With rev-vdW-DF2 on r2SCAN+rVV10 geometries, we obtain for V adatom on a free-standing GaS monolayer containing a single top-layer S vacancy (remark: not checked against measurements) a penetration barrier through the sheet from the most stable site of 2.76 eV.

With rev-vdW-DF2 on r2SCAN+rVV10 geometries, we obtain for one Pb atom on suspended single-layer 1H-MoSe2 containing one Mo vacancy (remark: not checked against measurements; leaving the opening costs more) a penetration barrier through the sheet from the most stable site of 1.26 eV.

With RPBE on r2SCAN+rVV10 geometries, we obtain for single Hf atom on free-standing ML 1T-HfS2 with a top-bottom S vacancy pair at the shortest possible separation (remark: not checked against measurements; assumes that the spin changes freely; a site away from the opening is lower) a penetration barrier through the sheet from the most stable site of 1.80 eV.

Calculations on one Al atom on free-standing pristine monolayer 1T-ZrS2 with HSE06+rVV10 on r2SCAN+rVV10 geometries (remark: not checked against measurements; may not be converged) yield a penetration barrier through the sheet from the most stable site of 2.99 eV.

With r2SCAN+rVV10, we obtain for one Nb atom on free-standing pristine monolayer 1T-SnS2 (remark: not checked against measurements; may not be converged; assumes that the spin changes freely; a lower state that displaces an atom of the sheet isn't counted) a penetration barrier through the sheet from the most stable site of 1.88 eV.

With HSE06+rVV10 on r2SCAN+rVV10 geometries, we obtain for one Pt atom on free-standing monolayer 1H-MoS2 with Re in place of one Mo (remark: not checked against measurements; the top is a crossing of two electronic states; a lower state that displaces an atom of the sheet isn't counted) a penetration barrier through the sheet from the most stable site of 3.13 eV.